Calculated properties

Within r²SCAN, Cl_O (site 1 of 3) in monoclinic RuO2 (C2/m, monoclinic) (sublattice concentration 1/24) is found to have an a of 14.45 Å, a cell length b of 3.033 Å, a length of lattice vector c of 4.657 Å, an average nearest-neighbor distance at the 3-coordinate dopant site of 2.305 Å and a ΔV/V (per-atom volumes) of 2.149 %.

Within HSE06, a neutral Ge-on-Si antisite (next to 3 Ge and 1 Si) in SnGe8Si3 (Cm) (24-atom cell, from the pure elements) (remark: doubtful: it includes the strain energy of another functional's geometry) is found to have a formation energy E_f of 0.0 eV.

Within PBEsol, a neutral Pt vacancy in PtPdAgB (R3m) (28-atom cell, from the pure elements) is found to have a formation energy E_f of 1.5 eV.

Within PBEsol, CuI2O6 (P21) is found to have a largest on-site spin moment of 0.605 μ_B.

Within PBEsol, the (001) surface of arsenopyrite-type RhSb2 (film 12.0 angstroms in thickness) is found to have a specific surface energy of 1.0 J/m2.

The (11-20) surface of rhombohedral PbSnSe2 (R-3m, rhombohedral) (film 6.4 angstroms in thickness) was studied in r2SCAN+SOC (remark: doubtful: it includes the strain energy of another functional's geometry), where its specific surface energy equals 0.5 J/m2.

A neutral Cu vacancy in Pd5Au2Cu (I4/mmm) (32-atom cell) was studied in SOGGA, where its density of states within about 0.4 eV of the Fermi energy equals 1.194 states/eV per atom.

Within r2SCAN0, O_S in tetragonal CuAlS2 (P-4m2, tetragonal) (sublattice concentration 1/32) is found to have a computed max. energy gap near EF of 3.696 eV and a computed energy of the lowest unoccupied state relative to the highest occupied state of 3.696 eV. Experiment gives undoped CuAlS2 (chalcopyrite, I-42d) a band gap of 3.49 eV.

Within PBEsol, Y4CN (Imma) is found to have a B0 of 78 GPa.

Within PET-OMat-S (machine-learned potential), FeNiB (Ima2) is found to have a formation enthalpy of -0.2 eV per atom.

Within r²SCAN, a (100) film of Rh4NiZn (about 13 Å thick (on the ordered crystal's own axes), with Fe for the outermost Ni) (remark: doubtful) is found to have an electron work function of 5.0 eV.

Within PBEsol, the (010) surface of Ca2PF (Pmmn) (6.4 Å film) is found to have a computed band gap Eg of 0.0 eV.

Within HSE06, rhombohedral AuCoO2 (R-3m, rhombohedral) is found to have a computed band gap Eg of 1.4 eV.

Within r²SCAN, the (100) surface of TiIrAu (C2/m) (8.7 Å film) is found to have a specific surface energy of 2.0 J/m2.

Within r²SCAN, Bi6Cu2SiGeSe14 (P3) (remark: doubtful) is found to have a directionally averaged hole effective mass (harmonic mean) of 0.923 m_e.

P substituting for O (3-fold site) in La2PbSnO6 (R3) (1 in 24) was studied in SevenNet-l3i5+D3(BJ) (machine-learned potential), where its substitution energy equals 3.9 eV.